First-principles data

compound & case & functional & mean distance from B to 3 C neighbours (for the defect's B) [Å] & net spin moment [μB] \\
\hline
4H-SiC & B_Si-S_C complex, polytype 4H, total charge Q = 0, local symmetry C_3v & r2SCAN & 1.694 & 1 \\